* Al₄CuNi₂ (space group C2/m, #12): PBEsol a-axis length 4.108 Å, b 4.109 Å, c-axis lattice parameter 21.63 Å, β angle of the conventional unit cell 95.21 degrees